Bi2PbTe4, two-dimensional structure, parallel bilayer, Te-on-Te stacking; HSE06; calculated energy band gap: 1.31 eV
Bi2Se3, sheet, two layers, parallel, Se over a deeper Se; HSE06; calculated lowest direct bandgap: 0.950 eV